1. NbPd14Au (No. 123), neutral palladium-site vacancy (V_Pd) (site 1 of 5), calculated in a cell of 32 atoms: r2SCAN+SOC electronic DOS in a window of about ±0.4 eV centered on the Fermi energy 1.041 states/eV per atom
2. TiRu2NiAl2 (No. 99), substitutional hafnium impurity at the titanium site (Hf_Ti), 1/4 substitution: OFR2 electronic DOS in a window of about ±0.4 eV centered on the Fermi energy 0.411 states/eV per atom